First-principles data

Compound, Symmetry, Case, Theory, BEEF-vdW uncertainty in the adsorption energy of CO [eV]
CsRuIr3As4, No. 28, "(100)-oriented surface, slab: large", the study of adsorption in BEEF-vdW (on RPBE's structures), 0.13
TiSiS, No. 129, "(001)-oriented surface, slab: large", the study of adsorption in BEEF-vdW (on RPBE's structures), 0.15
Nb8O9N7, No. 1, (-211)-oriented surface, the study of adsorption in BEEF-vdW (on RPBE's structures), 0.21